First-principles data

With r²SCAN+rVV10, we obtain for the band of the umbrella of SnH3 bonded to Si (one mode per cell) at the reacting site after the step SnH4(g) → SnH3* + H* (at the two atoms of one dimer (bare Si and bare Si)) on clean (2 × 1) Si(001) surface (supercell cross-section 2.4 nm²) (remark: the product may have lower forms) a wave number (harmonic) of 645 cm^-1 and a harmonic frequency with H replaced by D of 458 cm^-1. With ωB97M(2) with measured sublimation enthalpies, we obtain for the reaction Ir(CH2CHCH2)3(g) + 51/2 H2O2(g) → Ir(s) + 9 CO2(g) + 33 H2O(g) (remark: the same calculation in ωB97M-V missed its lab check) a ΔH(298 K) of reaction of -85.50 eV. With harmonic transition-state theory on r²SCAN+rVV10//rev-vdW-DF2, we obtain for the reaction Ti(C2H4)Br3* → TiBr3* + C2H4* on Al-terminated γ-TiAl(110) (remark: the same calculation in rev-vdW-DF2 missed its lab check on barriers; the energy of spin polarization is rev-vdW-DF2's; the slab's lower magnetic state isn't used) a log10(k_rev/s⁻¹) at 300 °C, per site at unit coverages of 11.0. Calculations on the removal of one surface atom as ZnF2(g) on initially bare wurtzite ZnO(10-10), after replacing 6.0 O per nm² by 2 F each (1.34 nm² cell) with RPBE//r²SCAN+rVV10 (remark: not checked against measurements; an upper bound) yield an energy of removal at the most favourable site found, using surface ligands where any are needed of 2.83 eV. With HSE06, we obtain for an iridium interstitial in alpha-quartz O2Si (total magnetic moment 2 μB for q = +1 and 1 μB for q = 0, metastable configuration at q = +1) (remark: such energies were too low in their lab check) a vertical emission energy for radiative capture of an electron by the defect in charge state +1 of 1.85 eV, a vertical electron photoionization energy of the defect in charge state 0 of 5.60 eV, an Eem^vert (h⁺ capture, initial q = 0) of 2.22 eV and a vertical valence-band-to-defect transition energy, initial charge +1 of 5.97 eV. Calculations on a Ga atom (bonded to 4 O; 3.43 Å from the defect) at interstitial H (charge +1; as a hydroxyl; nearest metals Zn at 2.5 Å, Zn at 2.7 Å, In at 2.7 Å, Zn at 2.7 Å and Ga at 2.8 Å) in amorphous In-Ga-Zn oxide (In:Ga:Zn = 1:3:6) with r2SCAN (remark: such values missed their lab check; a learned potential made the glass; includes a lasting rearrangement of the glass) yield a ⁷¹Ga quadrupole coupling C_Q (eQV_zz/h) of 20.6 MHz and an EFG asymmetry parameter η of 0.36. Calculations on isolated Pt atom on substrate-free 1H-MoS2 single layer with a through-thickness S divacancy, one S atom missing from each face at the same lateral site with rev-vdW-DF2 on r²SCAN+rVV10 geometries (remark: not checked against measurements) yield a barrier to cross the sheet from its landing position of 2.74 eV. With r²SCAN+rVV10, we obtain for the reaction Si-C + NH3 → Si-NH2 + H-C of one molecule with one Si-C bond in a-SiCN:H (21 at.% H, Si46N32C26H28) (mean value for 3 representative bonds) (remark: this method missed its lab check on reaction energies; the glass is a bond-switching model; this glass's gap and easiest reactions may be those of defects; many such bonds gave no path) a reaction energy relative to the gas-phase molecule and the pristine glass (negative = exothermic) of 0.43 eV. Calculations on Mn3 cluster adsorbed on monolayer WSe2 (most stable horizontal arrangement) with r²SCAN+rVV10 yield a r_min(Mn-Mn) within the cluster of 2.80 Å, a min. distance to a surface selenium atom of 2.67 Å, a Q_Bader of the cluster of 1.04 e, a total Hirshfeld spin moment of the cluster of 14.4 μB and an adhesion energy of the cluster to the support, without cluster relaxation energy (positive = attractive) of 1.90 eV. Calculations on the gas-phase reaction WCp2H2 → WCpH2 + Cp with a collision-limit estimate on ωB97M-V//PBE0-D3(BJ) (remark: not checked against measurements; unsure, as CCSD(T) disagrees; a ground state's spin is unsure) yield a common logarithm of an upper bound on the high-pressure-limit rate constant in s⁻¹ at 200 °C of -34.6, a common logarithm of an upper bound on the high-pressure-limit rate constant in s⁻¹ at 300 °C of -24.7 and a common logarithm of an upper bound on the high-pressure-limit rate constant in s⁻¹ at 400 °C of -17.7. With HSE06, we obtain for the complex formed by nitrogen replacing oxygen and an oxygen vacancy in monoclinic Ga2O3 (charge state +2, total spin 1/2, O sites with CN = 4 (avg. O–Ga 2.01 Å) and CN = 3 (avg. 1.87 Å), point group ≈ C1) a net unpaired spin on all gallium atoms combined of -0.01 electrons, a net unpaired spin on all nitrogen atoms combined of 0.88 electrons and a net unpaired spin on all oxygen atoms combined of 0.13 electrons. With PBEsol, we obtain for the band of the bend of OH bonded to two Hf (the lower in wavenumber of 2 such; 2 modes per cell) at the reacting site before the step O-H* + HfBr4 → O-HfBr3* + HBr on hydroxylated (-111)-oriented monoclinic HfO2 surface with 2.3 × 10¹⁴ terminal and 2.3 × 10¹⁴ bridging OH per cm² (supercell cross-section 1.3 nm²) (remark: not checked against measurements) an IR intensity per cell with the field normal to the surface of 43 km/mol. Calculations on the reaction Ru(CH2CHCHCH2)(PhEt)* → Ru(CH2CHCHCH)(PhEt)* + H* on Ru(0001) precovered with 7.5 H per nm² (1.59 nm² cell, PhEt: ethylbenzene) with rev-vdW-DF2 (remark: the barrier may be far too high, as the path may not begin at the reactant's lowest pose) yield a C-H bond length in the transition state (breaking bond) of 1.55 Å, a TS imaginary mode frequency with a frozen slab (absolute value) of 797 cm^-1, a total net Bader charge of the adsorbed species in the TS geometry of -0.47 e and a change in forward activation energy on including zero-point energy of -0.20 eV. Calculations on one He atom in a-SiCN:H (39 at.% H, Si36N22C28H54) (lowest-energy interstitial site of one cell, centre 2.45 Å from the nearest pristine host atom, shortest contact with the host He···H 2.53 Å, static configuration) with r²SCAN+rVV10 (remark: the glass is a bond-switching model) yield a harmonic wavenumber ν̃ of the highest-frequency guest mode in a rigid glass matrix of 130 cm^-1, a harmonic wavenumber ν̃ of the 2nd highest guest mode in a rigid glass matrix of 80 cm^-1 and a 3rd highest guest harmonic frequency in the frozen-host approximation of 70 cm^-1. Calculations on an O atom (bonded to 2 In and 2 Zn at 1.97 to 2.23 Å) in amorphous indium zinc oxide with an atomic In:Zn ratio of 1:5 (melt-quench model no. 1, without defects) with LAK on r²SCAN geometries (remark: such values missed their lab check; a learned potential made the glass) yield an oxygen-17 quadrupolar coupling C_Q of -1.56 MHz. With transition-state theory on optB88-vdW//r²SCAN+rVV10, we obtain for MoCl5 adsorbed on a full inhibitor layer of aniline (bound by aniline + OH* → C6H6N* + H2O; 3.9 per nm²), less one molecule per cell, on amorphous Ta2O5 with 4.7 OH per nm² (1.27 nm² cell) (remark: not checked against measurements; one patch of a glass that a learned potential made; the adsorbed precursor is ionized, so this holds only at about one per cell; the slab has a lower form; with estimated vibrations) an Arrhenius parameter Ea of molecular desorption at 400 °C of 0.96 eV, a log10 of the molecular desorption rate constant in s⁻¹ at 250 °C of 7.3, a log10 of the molecular desorption rate constant in s⁻¹ at 400 °C of 9.4 and a log10 of the molecular desorption rate constant in s⁻¹ at 550 °C of 10.7. With ωB97M-V/SMD//B3LYP-D4, we obtain for the silicon nitride wet-etch step in which aqueous H3O⁺ breaks the Si-N bond of the model cluster Si(NHSiH3)3-NH2 by acid hydrolysis (microsolvated by 3 extra waters, 1 mol/L etchant, associative route) (remark: this method missed its lab check; the change with temperature is unreliable; ωB97M-V's Si-N barriers are far below those from measured etch rates) a Δ‡G at 80 °C (greatest increase from the reactants or any preceding local minimum) of 31.7 kJ mol⁻¹, a log₁₀(k_TST/s⁻¹) per bond (80 °C, [etchant] = 1 M) of 8.2, a Δ‡G at 160 °C (greatest increase from the reactants or any preceding local minimum) of 43.8 kJ mol⁻¹ and a log₁₀(k_TST/s⁻¹) per bond (160 °C, [etchant] = 1 M) of 7.7. With TASK, we obtain for O-vacancy defect near the interface of an amorphous Al2O3 film on amorphous InGa3Zn2O8 (1.9 Å deep in the a-Al2O3 layer measured from interface 1, bonded to 2 Al and 1 Ga) (remark: one site in one model; a metastable level in HSE06; a nearby site is lower; a lower state of another sort isn't counted; a lower structure may be missing; the same calculation in HSE06 missed its lab check) a (+2/+1) charge transition level above the VBM of amorphous InGa3Zn2O8 of 2.71 eV. With r²SCAN+rVV10, we obtain for HfO2 in the tetragonal P42/nmc structure with Ca replacing 3.12% of the cations, charge-balanced by vacancies on 1.56% of the O sites (on a (001) polar-phase template at -1% epitaxial strain, in its own energetically favored orientation, one Hf31CaO63 quasirandom configuration) (remark: this method missed its lab check) an energy relative to the polar orthorhombic Pca2_1 film of 61.5 meV per formula unit. Calculations on a Ga atom (bonded to 4 O; 3.08 Å from the defect) at interstitial H (charge -1; as H on metal; nearest metals Ga at 1.5 Å, Ga at 2.2 Å, Ga at 2.8 Å, Ga at 3.1 Å and Ga at 3.7 Å) in amorphous indium gallium oxide with an atomic In:Ga ratio of 1:2 with HSE06 on r²SCAN geometries (remark: such values missed their lab check; a learned potential made the glass; usually not the lowest form at this charge; includes a lasting rearrangement of the glass) yield a ⁷¹Ga quadrupole coupling C_Q (eQV_zz/h) of -20.5 MHz. Calculations on the complex formed by tin replacing gallium and a gallium vacancy in alpha-GaN (charge -1, spin 1/2, about C1 symmetry, nucleus: Ga with 4 N at 1.95 Å, 3.48 Å from the atom with the most spin) with DD-PBE0 on HSE06 geometries (remark: the isotropic part lacks core polarization) yield a Fermi contact term for ⁶⁹Ga of -7.53 MHz and an axial hyperfine coupling constant b of ⁶⁹Ga (with A∥ = a + 2b) of 0.46 MHz. With r²SCAN+rVV10//rev-vdW-DF2, we obtain for Mo(NH2)Br3/β-Mo2N(001) (mixed Mo/N termination) (remark: the same calculation in rev-vdW-DF2 missed its lab check; may include the slab's own magnetism) a formation energy relative to Mo(s), HBr(g), NH3(g) and H2(g) of -7.06 eV. With B3LYP-D4/C-PCM with 12 explicit outer waters, we obtain for the aqueous species Ni(H2O)6³⁺ (doublet state, octahedral geometry) a mean Ni–O(aqua) distance of 1.971 Å, a mean number of solute–H···OH₂ hydrogen bonds to the outer waters of 12 and a mean H-bond count with outer waters (solute as acceptor) of 2. Calculations on the reaction O-H* + Ru(PhEt)(Et-chd) → O-Ru(PhEt)(Et-chd·H)* (Ru(PhEt)(Et-chd) = (1-ethyl-1,4-cyclohexadiene)(ethylbenzene)ruthenium) on β-Si3N4(0001) with 6.0 OH/nm² and 6.0 NH/nm² (1.50 nm² supercell, gas pressure 10 Pa) with transition-state theory on r²SCAN+rVV10 (remark: this method missed its lab check on sticking probabilities; a lower path may exist; the slab has a lower form) yield an activation energy for reaction out of the adsorbed state from the Arrhenius equation at 250 °C of 1.03 eV, a base-10 logarithm of the Arrhenius A factor for reaction from the adsorbed precursor state in s⁻¹ at 250 °C of 12.1, a log10 of the rate constant from the adsorbed state in s⁻¹ at 250 °C of 2.2, a decadic logarithm of the reverse reaction rate constant, k in s⁻¹, at 250 °C of 9.0 and a log10(forward TOF / s⁻¹) at 250 °C, without the back reaction of -4.5.